Crystal, Symmetry, System, Functional, Remark, Result
B diffusion along the Σ5 (001) twist grain boundary in fcc Rh, -, -, GGA-PBEsol, the same calculation in r2SCAN missed its lab check; may depend on the cell's width, "Ea along [-130], with any defect formation energy included 1.47 eV"
wurtzite AlN, P63mc, "Be on Al's site next to interstitial H, charge -1, spin 1/2, about Cs symmetry, nucleus: N with 4 Al at 1.87 to 1.92 Å and 1 H at 2.14 Å, 2.14 Å from the atom with the most spin", r²SCAN on HSE06 geometries, this charge is never the stable one; in a test radical the isotropic part was over 25% off the all-electron value, isotropic ¹⁴N hfcc 12.4 MHz; ¹⁴N anisotropic hyperfine constant b (A∥ = a + 2b) 3.05 MHz
InGaZnO4, P2/m, "Hf on In's site next to a vacancy of In, Ga and Zn ordered in rows, charge -1, spin 1/2, on the In site with 6 O at a mean 2.19 Å and the In site with 6 O at a mean 2.19 Å, about C1 symmetry, nucleus: In with 6 O at 2.11 to 2.26 Å, 3.99 Å from the atom with the most spin", PBEsol on HSE06 geometries, -, Voronoi atomic spin population ρ 0.000 electrons
clean W(110) surface, -, "N atom (bonded to H and 2 C, and to W of the surface) of intact adsorbed HNMe2, surface coverage 0.88 nm⁻²", r²SCAN on r²SCAN+rVV10 geometries, -, "Q_Bader of N (ground state) -1.21 e; final-state Bader charge of N, including the core-hole charge -1.24 e; ΔN_Bader of the adsorbate (core-hole state minus ground state, overestimates charge transfer) 0.41"
amorphous GaZnO_x (Ga/Zn = 5/1), -, "O atom (bonded to 2 Ga and 1 Zn; 3.83 Å from the defect) at interstitial H (charge +1; as a hydroxyl; nearest metals Ga at 2.5 Å, Ga at 2.6 Å, Ga at 3.1 Å, Ga at 3.4 Å and Ga at 3.5 Å)", r²SCAN, "not checked against measurements; a learned potential made the glass; without the cell's charged background, about 0.2 eV higher per unit of positive charge; with the core hole its sign may differ", initial-state O 1s core-level binding energy shift relative to the O average in the defect-free film -0.25 eV; initial-state O 1s core-level binding energy shift relative to the same atom in the defect-free structure 0.15 eV
CaF₂, Fm-3m, "interstitial Cl (Clᵢ) diffusion, path: the lowest for long-range travel, charge +1", r²SCAN, not checked against measurements, "migration barrier at a hydrostatic volumetric strain of -1.5% 0.963 eV; migration barrier at a hydrostatic volumetric strain of +1.5% 1.026 eV; activation energy for migration in the most favorable orientation, (001) biaxial strain of -2% 0.977 eV; migration energy at -1% strain under uniaxial stress along [110], most favorable orientation 1.043 eV; migration energy at +1% strain under uniaxial stress along [110], most favorable orientation 1.043 eV"
"4H-SiC(0001), with one OH on each top Si atom", -, "ordered monolayer of the silanetriol C11H24O3Si (O-H* + R-Si(OH)3 → O-Si(OH)2R* + H2O, R = undec-10-enyl), 4.88 molecules per nm², 2 per cell", BEEF-vdW on rev-vdW-DF2 geometries, not checked against measurements; on the hexagonally stacked one of this polytype's two terraces; the silanes aren't cross-linked, energy change per molecule on reaction of the gas with the uncoated surface (negative if energy is released) 0.07 eV
the reaction MoH2Cp2* → MoH2(Cp)* + (Cp)* on Mo(321) precovered with 6.6 CO per nm², -, 1.67 nm² cell, RPBE//rev-vdW-DF2, "an adsorbate's ring lies on the surface, and has nearly left its metal; the barrier may be too high, as the path starts above the reactants' lowest state", transition-state energy relative to the adsorbed reactant 0.74 eV
NiSi, Pnma, "germanium–carbon pair, where germanium replaces silicon and carbon is displaced from the center of a vacant nickel site,, MnP structure, supercell of 96 lattice sites, interatomic distance 3.41 Å, site-to-site distance 3.93 Å, 1 shared host neighbour(s), C bonded to 4 Si and 1 Ni", r²SCAN, not checked against measurements; may include binding to the vacancy beside C, binding energy (positive for attraction) 0.029 eV
"hydroxylated α-cristobalite SiO₂(101) (single silanols, 4.9 OH/nm²)", -, "band of the bend of OH bonded to Hf (mixed with the torsion of OH bonded to Si; one mode per cell) at the reacting site after the step Hf-O-H* + AlMe3 → Hf-O-AlMe2* + CH4 (earlier: HfCl4 binds at O-H and loses Cl as HCl, then H2O replaces the grafted group's Cl with OH, releasing HCl (three times)), cell area 1.6 nm²", r²SCAN+rVV10, "not checked against measurements; the product may have lower forms; less sure, as it couples to atoms that were held", infrared intensity per cell for polarization perpendicular to the surface 6.2 km/mol
hydroxylated monoclinic HfO₂(001) (bridging OH density 7.6 nm⁻²), -, "band of the bend of OH bonded to two Hf (the 2nd highest in wavenumber of 3 such; 3 modes per cell) at the reacting site before the step O-H* + MoO2Cl2 → O-MoO2Cl* + HCl, cell area 1.1 nm²", rev-vdW-DF2, such values missed their lab check in r2SCAN+rVV10, intensity-weighted average harmonic wavenumber 693 cm-1
Zn diffusion along the coincidence interface of Ir(111) with Ti-terminated TiN(111), -, "matched at 16:13 surface cells, rotated by 13.9°, TiN strained by 0.8% and 0.8%", RPBE, "the same calculation in r2SCAN missed its lab check; an idealized interface; metastable, as the host can rebuild around the defect", energy of the Zn_Ir–V_Ir pair relative to the most stable Zn state there 1.19 eV
amorphous In-Ga-Zn-O (In:Ga:Zn = 1:3:2), -, "Ga atom (neighbours O at 1.78, 1.82, 1.87 and 1.95 Å; nearest metal Ga at 2.75 Å; 2.37 Å from the defect) at an O vacancy (charge +2; the missing O was bonded to 1 In and 2 Ga; nearest metals Ga at 2.4 Å, In at 2.5 Å, Ga at 2.5 Å, Zn at 2.9 Å and Zn at 3.3 Å)", r²SCAN, "not checked against measurements; a learned potential made the glass; without the cell's charged background, about 0.2 eV higher per unit of positive charge; with the core hole its sign may differ", initial-state Ga 1s core-level binding energy shift relative to the Ga average in the defect-free film 0.40 eV; initial-state Ga 1s core-level binding energy shift relative to the same atom in the defect-free structure 0.54 eV
amorphous InGaO_x (In/Ga = 1/1), -, "O atom (bonded to 2 In and 2 Ga at 1.92 to 2.17 Å), defect-free, melt-quenched sample 6", HSE06 on r²SCAN geometries, "such values missed their lab check; a learned potential made the glass; the sign means little, as η is near 1", ¹⁷O C_Q -1.96 MHz
OSG (SiCOH) with one methyl group per Si atom (modeled as Si₂₂C₂₂O₃₃H₆₆), -, one Cl2 molecule, rev-vdW-DF2 on r²SCAN+rVV10 geometries, "not checked against measurements; the glass is a bond-switching model; for the intact gas, which may also react with the glass; in some cells what the saddle joins is unconfirmed, or the barrier is only a lower bound for its path, or a lower path may be missing, or one of the path's saddles is unconfirmed, so the barrier may be too low, or the top is approximate, as no saddle converged", "median activation energy of permeability for 5 model cells (peak of the lowest-barrier path across the glass, gas-phase reference) 0.51 eV; 5-cell median of the bottleneck energy on the easiest diffusion path through the glass, relative to the most stable site 0.93 eV"
Si, Fd-3m, "Re_Si at the extrinsic Frank partial, Burgers vector 1/3⟨111⟩, line along ⟨110⟩, fault plane (111), core structure: 5/7 ring, with every atom fourfold, one defect per 15.4 Å of line", r²SCAN, -, "distance between rhenium and its closest atom in the bulk, charge -1 2.34 Å; Löwdin atomic charge on Re in the bulk (q = -1) 0.06 e"